First-principles data

Task: estimate the r2SCAN molecular dynamics result for the O primary knock-on atom (PKA) in IGZO (layered, ordered Ga/Zn sites, lattice constants b < a < c, 1 Ga + 3 In neighbours, 182 atoms, T = 0 K, PKA direction [1 -0.25 -0.31], 65° from the nearest bond direction, impact parameter 0.7 Å on the O atom 4.5 Å along the path) (remark: this method missed its lab check in oxides; may be off, as a trajectory didn't conserve energy well; may depend on the k-points and the cell's size).
Answer: threshold displacement energy for any permanent damage 12.5 eV and TDE for Frenkel pair production (PKA or any other atom) 12.5 eV